Calculated properties

When Ge$_{7}$Si$_{2}$C (R3m) (under 12 GPa pressure) is calculated with GGA-PBEsol, the electronic density of states near the Fermi level (within about 0.2 eV) is 0.118 states/eV per atom.
When MoAgCl$_{6}$ (R$\bar{3}$) (uniaxial strain ∥ [1$\bar{1}$00]: +2%, transverse dimensions constant) is calculated with r²SCAN, the electronic density of states near the Fermi level (within about 0.2 eV) is 0.453 states/eV per atom, the DOS spin polarization near E$_{F}$ is 100 %, the maximum site-projected spin moment is 0.862 Bohr magnetons, the E(ε) − E(0) is 0.414 meV atom⁻¹ and the uniaxial stress σ (positive in tension) is 0.478 GPa.
When Hf$_{2}$ZrNiSi$_{4}$ (Pmm2) is calculated with MS-PBEl, the electronic density of states near the Fermi level (within about 0.2 eV) is 0.355 states/eV per atom.
When Rb$_{2}$Sc$_{2}$As$_{2}$S (I4/mmm) is calculated with OFR2, the electronic density of states near the Fermi level (within about 0.2 eV) is 0.272 states/eV per atom.
We ran HSE on LaMnNP (P4/nmm) ((001) biaxial strain, ε = +3%) and found that its electronic density of states near the Fermi level (within about 0.2 eV) is 0.149 states/eV per atom, its DOS spin polarization near E$_{F}$ is -6.88 % and its maximum site-projected spin moment is 1.953 Bohr magnetons.
When beta-Cr$_{2}$N (P$\bar{3}$1m) is calculated with r²SCAN-L, the electronic density of states near the Fermi level (within about 0.2 eV) is 1.107 states/eV per atom.
When Ti$_{3}$Co$_{2}$Cu (P4/mmm) (+1.5% shear deformation between [001] and [100]) is calculated with LDA, the electronic density of states near the Fermi level (within about 0.2 eV) is 1.218 states/eV per atom.
When D022 VAl$_{3}$ ((110) plane strained biaxially by +2%, remaining dimensions unchanged) is calculated with LDA, the electronic density of states near the Fermi level (within about 0.2 eV) is 0.262 states/eV per atom, the Fermi velocity averaged over the Fermi surface is 1.992 10⁵ m/s, the E(ε) − E(0) is 11.70 meV atom⁻¹ and the mean in-plane stress (negative in compression) is 6.423 GPa.